With HSEsol, we obtain for CASN in P2₁ a transverse speed of sound in a polycrystal of 5.557 km/s and an elastic Debye temperature of 816.0 K. Calculations on SnPb₃O₆ in R3 with r2SCAN yield a transverse speed of sound in a polycrystal of 1.405 km/s and an elastic Debye temperature of 175.0 K. With PBEsol, we obtain for LiNa2AgI4 in I-42m a transverse speed of sound in a polycrystal of 0.747 km/s and an elastic Debye temperature of 75.40 K. With Stillinger-Weber (force field), we obtain for CdZn₃TeSe₃ in Pm a transverse speed of sound in a polycrystal of 2.372 km/s and an elastic Debye temperature of 268.3 K. With PBEsol, we obtain for K₂CaZnSTe₂ in Cm a transverse speed of sound in a polycrystal of 1.681 km/s and an elastic Debye temperature of 175.2 K. Calculations on KCd2InSe4 in I-42m with PBEsol (remark: doubtful: it relaxed to a cell whose proportions differ from the given one's by over 8%) yield a transverse speed of sound in a polycrystal of 1.145 km/s and an elastic Debye temperature of 123.4 K. With SevenNet-l3i5 (machine-learned potential), we obtain for Sc4PdAu3Ag4 in Imm2 a transverse speed of sound in a polycrystal of 1.712 km/s and an elastic Debye temperature of 216.6 K. Calculations on BaSrRu₄P₄ in Cmmm with MACE-MPA-0 (machine-learned potential) yield a transverse speed of sound in a polycrystal of 2.685 km/s and an elastic Debye temperature of 332.0 K. With PBEsol, we obtain for Ga3PAs2 in Imm2 a transverse speed of sound in a polycrystal of 3.061 km/s and an elastic Debye temperature of 361.9 K. With PBEsol, we obtain for BaCaSn₂Te₄ in P2/m a transverse speed of sound in a polycrystal of 1.974 km/s and an elastic Debye temperature of 201.6 K. Calculations on Hg₂SnGeAsP₃ in P1 with PBEsol yield a transverse speed of sound in a polycrystal of 2.202 km/s and an elastic Debye temperature of 252.9 K. With HSE06, we obtain for Cs₄Au₂BiSb in Amm2 a transverse speed of sound in a polycrystal of 0.857 km/s and an elastic Debye temperature of 81.06 K. Calculations on K₂Ca₂IBr₅ in Amm2 with PBEsol yield a transverse speed of sound in a polycrystal of 1.321 km/s and an elastic Debye temperature of 138.4 K. Calculations on CdZn₂HgSTe₃ in Amm2 with PET-OMat-S (machine-learned potential) yield a transverse speed of sound in a polycrystal of 1.732 km/s and an elastic Debye temperature of 185.0 K. With PET-OMat-S (machine-learned potential), we obtain for TaTiHf₃NbSi₄ in Pm a transverse speed of sound in a polycrystal of 3.266 km/s and an elastic Debye temperature of 420.4 K. With HSE06, we obtain for HfTiNi2W2 in Imm2 a transverse speed of sound in a polycrystal of 2.407 km/s and an elastic Debye temperature of 323.5 K. With PBEsol, we obtain for InGa₄AlP₆ in P3m1 a transverse speed of sound in a polycrystal of 3.391 km/s and an elastic Debye temperature of 406.8 K. Calculations on MgRuSi₂O₆ in C2/m with PBEsol yield a transverse speed of sound in a polycrystal of 3.524 km/s and an elastic Debye temperature of 536.1 K. With r2SCAN, we obtain for AlGaN₂ in Pmc2₁ a transverse speed of sound in a polycrystal of 5.056 km/s and an elastic Debye temperature of 753.7 K. With PBEsol, we obtain for Sc₄S₂TeSeH₄ in C2/m a transverse speed of sound in a polycrystal of 4.176 km/s and an elastic Debye temperature of 575.9 K. Calculations on MgMoNi₂C in P4/mmm with PBEsol yield a transverse speed of sound in a polycrystal of 3.651 km/s and an elastic Debye temperature of 529.4 K. Calculations on Ba₃MgCd₂O₆ in C2 with MACE-MPA-0+D3(BJ) (machine-learned potential) yield a transverse speed of sound in a polycrystal of 2.030 km/s and an elastic Debye temperature of 255.1 K. With PET-OMAD-S (machine-learned potential), we obtain for Zn₂Cd₃S₃Te₂ in C2 a transverse speed of sound in a polycrystal of 1.948 km/s and an elastic Debye temperature of 221.0 K. With PBEsol, we obtain for ZnZrO3 in Pnma a transverse speed of sound in a polycrystal of 3.643 km/s and an elastic Debye temperature of 539.9 K.